Relaxed structures from a DFT study of C on N's site next to C on N's site in BN (F-43m)

They can include metastable forms and reference structures, such as a clean host or a free molecule. Learned potentials proposed many of the starting structures, and made any amorphous part.

A periodic cell (B128C2N126, charge +1, net moment 1 μB), relaxed in r2SCAN:
256
Lattice="-7.2192 7.2192 7.2192 7.2192 -7.2192 7.2192 7.2192 7.2192 -7.2192" pbc="T T T"
N 8.121 6.313 -6.311
B 7.226 5.416 -5.404
B 5.415 7.22 -5.414
N 8.127 4.524 -4.492
N 6.316 6.315 -4.512
N 4.513 8.121 -4.513
B 7.221 3.616 -3.603
B 5.412 5.415 -3.61
B 3.606 10.824 -3.606
N 4.499 2.707 -2.702
N 8.127 2.727 -2.694
N 6.314 4.513 -2.706
N 4.513 6.315 -2.71
N 2.71 8.118 -2.71
N 2.703 11.726 -2.701
B 3.6 1.803 -1.8
B 7.226 1.815 -1.802
B 10.837 1.811 -1.797
B 5.412 3.609 -1.804
B 9.027 3.621 -1.795
B 3.612 5.408 -1.81
B 7.22 5.416 -1.803
B 5.421 7.215 -1.811
B 3.618 9.018 -1.812
B 1.807 10.812 -1.799
N 0.901 0.899 -0.898
N 4.509 0.902 -0.902
N 8.121 0.907 -0.906
N 11.735 0.903 -0.898
N 2.704 2.704 -0.901
N 6.316 2.707 -0.904
N 9.929 2.711 -0.898
N 4.513 4.509 -0.904
N 8.122 4.517 -0.897
N 2.715 6.309 -0.91
N 6.319 6.315 -0.903
N 4.524 8.118 -0.911
N 2.721 9.919 -0.91
N 0.902 11.7 -0.87
B 0.001 0 0.005
B 3.606 -0.003 0.005
B 7.22 0.005 0.001
B 10.826 0.005 -0.002
B 1.804 1.804 0.003
B 5.415 1.805 0.001
B 9.026 1.809 0.001
B 0.002 3.609 0
B 3.611 3.606 -0.001
B 7.221 3.61 0.001
B 1.808 5.405 -0.011
B 5.421 5.407 -0.003
B 3.636 7.2 -0.019
B 1.832 8.986 -0.02
B 3.611 10.824 0.005
B 1.807 12.629 0.017
N 4.516 -0.899 0.903
N 8.12 -0.899 0.899
N 11.728 -0.902 0.902
N -0.901 0.901 0.904
N 2.707 0.901 0.904
N 6.318 0.904 0.901
N 9.926 0.904 0.902
N 0.903 2.707 0.903
N 4.513 2.705 0.902
N 8.122 2.707 0.903
N -0.903 4.514 0.903
N 2.71 4.508 0.899
N 6.319 4.508 0.903
N 9.923 4.511 0.906
N 0.908 6.304 0.883
N 4.524 6.308 0.9
N 8.119 6.316 0.905
N 2.761 8.1 0.881
N -0.91 11.722 0.913
C 0.999 9.816 1.013
B 3.618 -1.798 1.812
B 7.22 -1.802 1.805
B 10.819 -1.801 1.803
B 1.807 0.001 1.809
B 5.417 0.003 1.807
B 9.023 0.002 1.804
B 0.001 1.805 1.805
B 3.611 1.805 1.805
B 7.221 1.805 1.805
B 10.83 1.805 1.805
B -1.804 3.609 1.805
B 1.807 3.609 1.801
B 5.417 3.606 1.804
B 9.023 3.608 1.807
B 0.007 5.413 1.795
B 3.618 5.407 1.799
B 7.22 5.411 1.806
B 1.832 7.199 1.768
B 5.42 7.216 1.803
B -0.158 9.024 1.805
B 3.63 9.024 1.805
B 1.832 10.849 1.843
C 0.999 8.232 2.597
N 4.524 -2.698 2.711
N 8.119 -2.707 2.705
N 11.718 -2.702 2.707
N 2.71 -0.899 2.711
N 6.319 -0.899 2.707
N 9.923 -0.901 2.705
N 0.903 0.903 2.707
N 4.513 0.904 2.709
N 8.122 0.903 2.707
N -0.901 2.709 2.706
N 2.707 2.708 2.706
N 6.318 2.706 2.709
N 9.926 2.706 2.709
N 0.902 4.516 2.703
N 4.516 4.508 2.707
N 8.12 4.508 2.711
N -0.91 6.326 2.697
N 2.721 6.309 2.7
N 6.318 6.313 2.71
N 4.52 8.12 2.709
N -0.946 9.939 2.72
N 2.761 9.948 2.729
B 3.636 -3.59 3.63
B 7.219 -3.609 3.611
B 10.817 -3.609 3.611
B 1.808 -1.795 3.622
B 5.421 -1.798 3.614
B 9.022 -1.807 3.607
B 0.002 0.001 3.61
B 3.611 0.004 3.612
B 7.221 0 3.61
B 10.83 -0.002 3.606
B -1.802 1.803 3.607
B 1.804 1.806 3.608
B 5.415 1.805 3.609
B 9.026 1.801 3.609
B 0.001 3.61 3.605
B 3.606 3.612 3.605
B 7.22 3.605 3.61
B -1.821 5.403 3.616
B 1.807 5.419 3.593
B 5.412 5.415 3.607
B 9.019 5.408 3.614
B -0.085 7.191 3.638
B 3.611 7.224 3.606
B 7.216 7.217 3.612
B -1.839 9.027 3.619
B 1.832 9.062 3.63
N 4.524 -4.509 4.522
N 8.119 -4.514 4.513
N 2.715 -2.699 4.521
N 6.319 -2.706 4.514
N 9.923 -2.709 4.51
N 0.903 -0.897 4.517
N 4.513 -0.899 4.514
N 8.122 -0.907 4.507
N -0.9 0.903 4.509
N 2.704 0.905 4.511
N 6.316 0.903 4.514
N -2.704 2.707 4.509
N 0.901 2.711 4.509
N 4.509 2.708 4.513
N 8.121 2.702 4.517
N -0.904 4.518 4.508
N 2.703 4.518 4.508
N 6.316 4.507 4.518
N -2.712 6.316 4.513
N 0.902 6.348 4.481
N 4.513 6.317 4.512
N 8.118 6.307 4.523
N -0.91 8.132 4.503
N 2.721 8.129 4.52
B 7.22 -5.415 5.418
B 5.421 -3.606 5.422
B 9.022 -3.613 5.413
B 3.612 -1.799 5.421
B 7.22 -1.806 5.413
B 1.802 0.003 5.417
B 5.412 0.001 5.415
B 9.027 -0.011 5.405
B 0 1.805 5.412
B 3.6 1.807 5.411
B 7.226 1.795 5.413
B -1.807 3.606 5.416
B 1.8 3.614 5.409
B 5.398 3.616 5.404
B -3.617 5.408 5.421
B -0.013 5.414 5.415
B 3.602 5.421 5.408
B 7.206 5.415 5.415
B -5.419 7.215 5.421
B -1.821 7.213 5.426
B 1.807 7.236 5.41
B 5.412 7.223 5.414
N 6.319 -4.512 6.321
N 4.513 -2.705 6.321
N 8.122 -2.712 6.313
N 2.704 -0.9 6.32
N 6.314 -0.903 6.316
N 0.9 0.905 6.317
N 4.499 0.903 6.312
N 8.127 0.882 6.305
N -0.901 2.71 6.314
N 2.7 2.711 6.314
N 6.31 2.697 6.327
N -2.707 4.512 6.317
N 0.899 4.522 6.307
N 4.507 4.513 6.317
N -4.517 6.311 6.322
N -0.904 6.321 6.312
N 2.703 6.322 6.311
N 6.316 6.311 6.322
B 5.417 -5.413 7.223
B 3.611 -3.608 7.223
B 1.802 -1.803 7.223
B 5.412 -1.805 7.221
B 0 0 7.219
B 3.598 -0.001 7.219
B 7.221 -0.006 7.214
B -1.8 1.803 7.217
B 1.798 1.807 7.218
B 5.381 1.802 7.211
B -0.003 3.612 7.217
B 3.595 3.613 7.217
B 7.134 3.638 7.191
B -1.807 5.414 7.223
B 1.8 5.421 7.216
B 5.398 5.425 7.213
N 4.513 -4.511 8.124
N 4.499 -0.907 8.122
N -0.901 0.902 8.121
N 2.699 0.903 8.122
N 6.273 0.89 8.11
N -2.699 2.709 8.12
N 0.899 2.71 8.119
N 4.495 2.709 8.12
N -4.499 4.52 8.13
N -0.901 4.515 8.12
N 2.7 4.516 8.118
B 3.6 -1.809 9.026
B 1.798 -0.002 9.026
B 5.381 -0.009 9.021
B -0.002 1.805 9.024
B 3.592 1.805 9.024
B -1.8 3.613 9.026
B 1.798 3.611 9.023
B 5.381 3.618 9.028
N 4.509 -2.707 9.928
N 2.7 -0.906 9.931
N 0.899 0.9 9.93
N 4.495 0.901 9.929
N -0.901 2.708 9.928
N 2.699 2.707 9.927
B 3.595 -0.003 10.832
B -1.8 1.807 10.832
B 1.798 1.803 10.831
N -0.901 0.9 11.735
N 2.7 0.898 11.735

A periodic cell (B128C2N126), relaxed in r2SCAN:
256
Lattice="-7.2192 7.2192 7.2192 7.2192 -7.2192 7.2192 7.2192 7.2192 -7.2192" pbc="T T T"
B 7.221 7.214 -7.212
N 8.121 6.309 -6.31
B 7.224 5.408 -5.403
B 5.414 7.218 -5.413
N 8.126 4.52 -4.493
N 6.315 6.314 -4.511
N 4.513 8.121 -4.513
B 7.22 3.613 -3.605
B 5.41 5.416 -3.608
B 3.61 7.22 -3.61
B 3.608 10.825 -3.607
N 4.493 2.709 -2.7
N 8.126 2.726 -2.699
N 6.311 4.512 -2.706
N 4.513 6.316 -2.709
N 2.711 8.119 -2.708
N 2.703 11.725 -2.699
B 3.598 1.804 -1.798
B 7.224 1.816 -1.811
B 10.839 1.809 -1.801
B 5.41 3.611 -1.803
B 9.026 3.617 -1.802
B 3.61 5.413 -1.806
B 7.219 5.415 -1.804
B 1.807 7.212 -1.807
B 5.422 7.219 -1.81
B 3.62 9.02 -1.807
B 1.808 10.81 -1.79
N 0.901 0.898 -0.896
N 4.507 0.902 -0.901
N 8.121 0.909 -0.91
N 11.737 0.902 -0.898
N 2.703 2.706 -0.899
N 6.315 2.708 -0.905
N 9.93 2.71 -0.901
N 4.513 4.509 -0.902
N 8.122 4.515 -0.899
N 2.716 6.31 -0.908
N 6.321 6.315 -0.904
N 4.531 8.118 -0.914
N 2.726 9.917 -0.907
N 0.904 11.695 -0.865
B 3.608 -0.002 0.004
B 7.221 0.007 -0.005
B 10.827 0.004 -0.002
B 1.803 1.803 0.004
B 5.414 1.806 0
B 9.026 1.808 -0.003
B 0.002 3.61 0.001
B 3.61 3.609 0.001
B 7.221 3.609 0
B 1.807 5.412 -0.007
B 5.422 5.409 0
B 9.02 5.413 0.001
B 3.642 7.208 -0.011
B 1.839 8.984 0.002
B 1.808 12.619 0.019
N 4.518 -0.898 0.902
N 8.121 -0.897 0.898
N 11.726 -0.902 0.903
N -0.901 0.9 0.905
N 2.707 0.901 0.905
N 6.318 0.905 0.9
N 9.926 0.904 0.901
N 0.903 2.708 0.904
N 4.513 2.706 0.903
N 8.122 2.706 0.902
N -0.904 4.515 0.903
N 2.711 4.511 0.901
N 6.321 4.506 0.904
N 9.922 4.509 0.904
N 0.907 6.309 0.884
N 4.531 6.305 0.899
N 8.12 6.315 0.905
N 2.776 8.093 0.875
C 0.987 9.828 1.001
B 3.62 -1.802 1.809
B 7.22 -1.8 1.803
B 10.818 -1.799 1.805
B 1.806 -0.003 1.808
B 5.418 0.003 1.805
B 9.023 0.004 1.804
B 0.001 1.805 1.805
B 3.61 1.805 1.805
B 7.221 1.805 1.805
B 10.829 1.805 1.805
B -1.805 3.611 1.804
B 1.806 3.613 1.802
B 5.418 3.606 1.806
B 9.023 3.606 1.807
B 0.005 5.422 1.794
B 3.62 5.412 1.802
B 7.22 5.409 1.808
B 1.839 7.221 1.766
B 5.422 7.215 1.806
B -0.18 9.026 1.804
B 3.634 9.024 1.805
B 1.839 10.827 1.845
C 0.988 8.217 2.612
N 4.531 -2.696 2.711
N 8.12 -2.705 2.706
N 11.712 -2.7 2.71
N 2.711 -0.901 2.71
N 6.321 -0.897 2.707
N 9.922 -0.899 2.706
N 0.903 0.902 2.706
N 4.513 0.904 2.708
N 8.122 0.904 2.708
N -0.901 2.71 2.705
N 2.707 2.709 2.706
N 6.318 2.705 2.71
N 9.926 2.705 2.709
N 0.902 4.52 2.701
N 4.518 4.508 2.708
N 8.121 4.506 2.712
N -0.919 6.325 2.695
N 2.726 6.312 2.698
N 6.321 6.311 2.712
N 4.527 8.119 2.71
N -0.957 9.938 2.72
N 2.776 9.955 2.736
B 3.642 -3.598 3.621
B 7.22 -3.608 3.611
B 10.814 -3.607 3.613
B 1.807 -1.802 3.618
B 5.422 -1.799 3.611
B 9.02 -1.804 3.609
B 0.002 -0.001 3.609
B 3.61 0.001 3.61
B 7.221 0.001 3.611
B -1.802 1.806 3.607
B 1.803 1.806 3.606
B 5.414 1.804 3.611
B 9.026 1.802 3.613
B 0.001 3.615 3.603
B 3.608 3.612 3.606
B 7.221 3.603 3.615
B -1.817 5.412 3.608
B 1.808 5.429 3.592
B 5.416 5.412 3.612
B 9.02 5.406 3.617
B -0.069 7.238 3.591
B 3.615 7.223 3.606
B 7.218 7.213 3.616
B -1.844 9.03 3.621
B 1.839 9.063 3.608
N 4.531 -4.509 4.524
N 8.12 -4.514 4.515
N 2.716 -2.701 4.519
N 6.321 -2.705 4.515
N 9.921 -2.707 4.512
N 0.903 -0.899 4.515
N 4.513 -0.9 4.513
N 8.122 -0.905 4.509
N -0.898 0.903 4.507
N 2.703 0.904 4.509
N 6.315 0.902 4.515
N -2.702 2.708 4.508
N 0.901 2.712 4.507
N 4.507 2.707 4.512
N 8.121 2.701 4.52
N -0.903 4.521 4.505
N 2.703 4.52 4.506
N 6.317 4.504 4.521
N -2.714 6.317 4.512
N 4.516 6.316 4.514
N 8.12 6.303 4.526
N 0.904 6.353 4.476
N -0.919 8.134 4.504
N 2.726 8.131 4.518
B 7.22 -5.417 5.42
B 5.422 -3.609 5.421
B 9.02 -3.611 5.416
B 3.61 -1.803 5.416
B 7.219 -1.805 5.415
B 1.801 0.001 5.414
B 5.41 -0.001 5.414
B 0.001 1.807 5.41
B 3.598 1.805 5.409
B 7.224 1.794 5.422
B -1.803 3.611 5.412
B 1.801 3.617 5.406
B 5.402 3.608 5.413
B -3.614 5.41 5.42
B -0.008 5.427 5.402
B 3.605 5.419 5.41
B 7.211 5.402 5.428
B -5.418 7.212 5.424
B -1.817 7.222 5.417
B 1.808 7.238 5.4
B 5.416 7.217 5.418
N 6.321 -4.513 6.323
N 4.513 -2.707 6.32
N 8.122 -2.71 6.314
N 2.702 -0.902 6.317
N 6.311 -0.903 6.317
N 0.9 0.904 6.315
N 4.493 0.9 6.31
N 8.126 0.883 6.309
N -0.898 2.712 6.312
N 2.698 2.711 6.312
N 6.3 2.695 6.325
N -2.704 4.513 6.316
N 0.901 4.525 6.304
N 4.505 4.512 6.318
N -4.516 6.309 6.323
N -0.903 6.325 6.309
N 2.703 6.323 6.31
N 6.317 6.308 6.325
B 5.418 -5.415 7.223
B 3.61 -3.61 7.22
B 5.41 -1.806 7.219
B 0 -0.001 7.219
B 3.595 -0.003 7.217
B 7.22 -0.004 7.216
B -1.797 1.805 7.215
B 1.798 1.807 7.216
B 5.375 1.799 7.208
B -3.604 3.605 7.224
B -0.001 3.616 7.213
B 3.594 3.613 7.216
B 7.149 3.593 7.237
B -1.803 5.417 7.218
B 1.801 5.423 7.213
B 5.402 5.417 7.222
N 4.513 -4.512 8.123
N 4.493 -0.909 8.12
N -0.897 0.902 8.121
N 2.696 0.902 8.121
N 6.262 0.891 8.11
N -2.692 2.71 8.12
N 0.9 2.711 8.118
N 4.489 2.709 8.12
N -4.493 4.517 8.131
N -0.898 4.518 8.118
N 2.698 4.517 8.118
N 6.3 4.504 8.135
B 3.598 -1.811 9.025
B 1.798 -0.003 9.027
B 5.375 -0.011 9.018
B -0.001 1.805 9.024
B 3.59 1.805 9.025
B -1.797 3.614 9.024
B 1.798 3.613 9.022
B 5.375 3.621 9.031
N 4.507 -2.708 9.927
N 2.698 -0.908 9.931
N 0.9 0.899 9.931
N 4.489 0.901 9.928
N -0.897 2.708 9.928
N 2.696 2.708 9.928
B 3.595 -0.003 10.833
B -1.797 1.805 10.834
B 1.798 1.803 10.833
N -0.898 0.898 11.737
N 2.698 0.898 11.737

A periodic cell (B128C2N126, charge -1, net moment 1 μB), relaxed in r2SCAN:
256
Lattice="-7.2192 7.2192 7.2192 7.2192 -7.2192 7.2192 7.2192 7.2192 -7.2192" pbc="T T T"
B 7.221 7.214 -7.215
N 8.122 6.313 -6.313
B 5.414 7.218 -5.412
N 8.123 4.524 -4.495
N 6.314 6.318 -4.509
N 4.512 8.123 -4.512
B 7.22 3.609 -3.61
B 5.411 5.416 -3.607
B 9.021 5.414 -3.606
B 3.608 7.221 -3.608
N 4.499 2.711 -2.7
N 8.123 2.724 -2.695
N 6.311 4.515 -2.703
N 4.511 6.319 -2.707
N 2.709 8.121 -2.709
B 3.604 1.807 -1.801
B 10.834 1.802 -1.802
B 5.411 3.612 -1.803
B 9.021 3.612 -1.805
B 3.607 5.416 -1.803
B 7.217 5.415 -1.804
B 5.416 7.221 -1.806
B 3.615 9.027 -1.806
B 1.808 10.822 -1.795
N 0.902 0.9 -0.899
N 4.507 0.904 -0.899
N 8.122 0.905 -0.905
N 11.737 0.901 -0.896
N 2.703 2.707 -0.9
N 6.314 2.71 -0.901
N 9.928 2.708 -0.9
N 4.511 4.512 -0.9
N 8.12 4.516 -0.898
N 2.711 6.313 -0.906
N 6.318 6.317 -0.901
N 4.524 8.121 -0.91
N 2.727 9.925 -0.916
N 0.905 11.726 -0.897
B 3.609 0 0.001
B 7.221 0.004 -0.005
B 10.828 0 0.001
B 1.803 1.804 0.003
B 5.414 1.807 -0.001
B 9.024 1.806 -0.003
B -0.001 3.61 0
B 3.608 3.611 0.002
B 7.218 3.61 0
B 10.827 3.608 -0.001
B 1.802 5.415 -0.002
B 5.416 5.413 0.003
B 9.02 5.414 0.001
B 0.001 7.22 0.001
B 3.623 7.218 -0.001
B 1.82 9.01 0.006
B 1.808 12.624 0.007
N 4.518 -0.896 0.901
N 8.121 -0.9 0.901
N 11.726 -0.9 0.905
N -0.901 0.901 0.905
N 2.706 0.902 0.904
N 6.318 0.905 0.901
N 9.925 0.903 0.903
N 0.902 2.707 0.903
N 4.512 2.707 0.904
N 8.121 2.707 0.903
N 2.709 4.51 0.902
N 6.319 4.509 0.905
N 9.922 4.51 0.903
N 0.904 6.305 0.886
N 4.524 6.309 0.902
N 8.12 6.317 0.905
N 2.751 8.102 0.884
C 0.943 9.906 0.923
B 3.615 -1.803 1.802
B 7.219 -1.803 1.803
B 10.823 -1.801 1.807
B 1.804 -0.004 1.806
B 5.416 0.002 1.803
B 9.022 0.002 1.805
B 0.001 1.805 1.805
B 3.609 1.805 1.805
B 7.22 1.805 1.805
B 10.828 1.805 1.805
B 1.804 3.613 1.804
B 5.416 3.607 1.808
B 9.022 3.607 1.806
B 0.002 5.423 1.799
B 3.615 5.412 1.808
B 7.219 5.412 1.808
B 1.82 7.225 1.791
B 5.415 7.217 1.807
B -0.086 9.024 1.805
B 3.611 9.024 1.805
B 1.82 10.823 1.819
B 0.002 12.625 1.812
N 4.524 -2.7 2.708
N 8.12 -2.707 2.706
N 11.718 -2.701 2.711
N 2.709 -0.9 2.708
N 6.319 -0.9 2.706
N 9.922 -0.9 2.708
N 0.902 0.902 2.707
N 4.512 0.903 2.707
N 8.121 0.903 2.708
N -0.901 2.709 2.705
N 2.706 2.707 2.707
N 6.318 2.705 2.709
N 9.925 2.706 2.708
N 0.902 4.515 2.705
N 4.518 4.506 2.709
N 8.121 4.509 2.71
N -0.92 6.311 2.701
N 2.727 6.303 2.706
N 6.32 6.314 2.711
C 0.943 8.141 2.688
N 4.52 8.119 2.71
N -0.94 9.938 2.719
N 2.751 9.945 2.727
B 3.623 -3.608 3.611
B 7.218 -3.61 3.61
B 10.821 -3.607 3.613
B 5.416 -1.804 3.608
B 9.02 -1.804 3.61
B -0.001 0 3.61
B 3.608 -0.002 3.608
B 7.218 0 3.611
B -1.803 1.807 3.608
B 1.803 1.805 3.608
B 5.414 1.803 3.611
B 9.024 1.804 3.614
B -3.61 3.609 3.61
B 0.001 3.615 3.606
B 3.609 3.609 3.61
B 7.221 3.605 3.616
B -1.809 5.415 3.604
B 1.808 5.424 3.603
B 5.416 5.411 3.614
B 9.024 5.411 3.613
B -0.029 7.236 3.593
B 3.61 7.219 3.61
B 7.219 7.216 3.613
B -1.821 9.03 3.617
B 1.82 9.038 3.605
N 4.524 -4.511 4.52
N 8.12 -4.514 4.513
N 2.711 -2.703 4.516
N 6.318 -2.708 4.512
N 9.922 -2.707 4.513
N 0.901 -0.898 4.517
N 4.511 -0.903 4.511
N 8.12 -0.907 4.508
N -0.9 0.904 4.51
N 2.703 0.903 4.51
N 6.314 0.9 4.511
N -2.701 2.709 4.506
N 0.902 2.709 4.51
N 4.507 2.705 4.51
N 8.122 2.704 4.516
N -4.512 4.512 4.512
N -0.902 4.516 4.508
N 2.707 4.512 4.512
N 6.318 4.508 4.516
N -2.711 6.318 4.511
N 0.905 6.322 4.507
N 4.517 6.313 4.516
N 8.122 6.314 4.515
N -0.92 8.128 4.518
N 2.727 8.123 4.527
B 7.219 -5.417 5.417
B 5.416 -3.612 5.416
B 9.02 -3.61 5.415
B 3.607 -1.807 5.413
B 7.217 -1.806 5.414
B 1.801 0 5.414
B 5.411 -0.003 5.413
B 9.021 -0.003 5.416
B 0 1.807 5.413
B 3.604 1.803 5.411
B 7.221 1.798 5.424
B -1.803 3.613 5.411
B 1.804 3.612 5.412
B 5.41 3.603 5.416
B -3.61 5.415 5.415
B 0.001 5.422 5.407
B 3.61 5.414 5.415
B 7.22 5.407 5.422
B -5.415 7.216 5.418
B -1.809 7.225 5.414
B 1.808 7.226 5.405
B 5.416 7.215 5.418
B 0.002 9.03 5.406
N 6.319 -4.514 6.32
N 4.511 -2.709 6.317
N 8.12 -2.712 6.313
N 2.702 -0.903 6.317
N 6.311 -0.906 6.314
N 0.901 0.904 6.317
N 4.499 0.899 6.311
N 8.123 0.885 6.305
N -0.9 2.71 6.314
N 2.703 2.707 6.316
N 6.3 2.701 6.312
N -2.702 4.516 6.313
N 0.903 4.515 6.314
N 4.509 4.51 6.319
N -4.512 6.317 6.318
N -0.902 6.321 6.314
N 2.707 6.317 6.317
N 6.318 6.313 6.322
B 5.416 -5.417 7.222
B 5.411 -1.806 7.217
B -0.002 0 7.22
B 3.602 -0.003 7.217
B -1.804 1.807 7.218
B 1.802 1.805 7.219
B 5.399 1.799 7.213
B -3.609 3.61 7.219
B 0 3.613 7.217
B 3.605 3.609 7.22
B 7.191 3.593 7.236
B -1.803 5.418 7.216
B 1.804 5.417 7.217
B 5.41 5.413 7.226
N 4.512 -4.513 8.122
N 6.314 -2.708 8.12
N 4.499 -0.909 8.118
N -0.9 0.903 8.122
N 2.701 0.902 8.121
N 6.279 0.891 8.11
N -2.699 2.71 8.119
N 0.901 2.708 8.121
N 4.5 2.708 8.122
N -4.493 4.526 8.123
N -0.9 4.515 8.119
N 2.703 4.514 8.122
N 6.3 4.517 8.129
B 5.414 -3.609 9.022
B 3.604 -1.808 9.022
B 1.802 -0.001 9.025
B 5.399 -0.007 9.018
B -0.002 1.805 9.024
B 3.604 1.805 9.024
B -1.804 3.611 9.022
B 1.802 3.611 9.024
B 5.399 3.616 9.03
N 4.507 -2.71 9.925
N 2.703 -0.904 9.927
N 0.901 0.901 9.928
N 4.5 0.902 9.927
N -0.9 2.707 9.927
N 2.701 2.708 9.928
B 3.605 0 10.829
B -1.804 1.803 10.831
B 1.802 1.804 10.83
N -0.9 0.899 11.735
N 2.703 0.902 11.733
